DFT results

At the PBEsol+D3(BJ) level, a film with its surfaces parallel to the (10-10) planes of Al1 As3 Ga1 In1 (slab thickness of about 7 Å, surface indexed in the ordered cell) shows an ionization potential of 4.93 eV. At the PBEsol level, the (110) In1 N3 Sc2 surface [#139] (9.2-Å-thick slab) shows an ionization potential of 4.14 eV. According to PBE, a freestanding sheet of Mo2 S3 Se1 (remark: doubtful) has an ionization potential of 5.53 eV. According to r2SCAN, the (100) Cd4 S3 Se2 Zn1 surface [#44] (4.1-Å-thick slab) has an ionization potential of 6.15 eV. According to r2SCAN, the (010) surface of YSc3InN5 [Imm2] (9.2 Å film) has an ionization potential of 3.85 eV. According to PBE+D3(BJ), the (010) surface of Li2GaAlO4 [C2/m] (4.3 Å film) has an ionization potential of 5.31 eV. At the rev-vdW-DF2 level, a freestanding sheet of paralaurionite (HPbOCl) (1-layer-thick film) shows an ionization potential of 6.14 eV. According to r²SCAN+D3(BJ), the (11-20) ilmenite cadmium metastannate surface (5.5-Å-thick slab) has an ionization potential of 6.87 eV.